Simulation summary

atomic Cl adsorbed on bare CoSi2(111), ending in a Si-Co-Si trilayer, coverage 0.91 per nm² by RPBE → closest bonding distance of adsorbate Cl to surface Si 2.19 Å
Cl(ads) on bare p(2×2) Si(100) with buckled Si–Si dimers, coverage 0.85 per nm² by r2SCAN+rVV10 → closest bonding distance of adsorbate Cl to surface Si 2.08 Å